Computed values

formula  symmetry  system  method  remark  result
Bi2O2S  Pnnm  -  PBEsol  -  volume per atom 17.4 Å3/atom
WMoIrCu  No. 25  pressurized to 20 GPa  PBEsol  -  density of states within about 0.2 eV of the Fermi energy 0.628 states/eV per atom; mean magnitude of the group velocity on the Fermi surface 4.327 10⁵ m/s
methane  No. 217  -  vdW-DF  without LO-TO splitting  highest Γ-point phonon frequency 3029 cm⁻¹
CrPt₄NiP  No. 123  -  PBEsol  -  E_form -0.30 eV per atom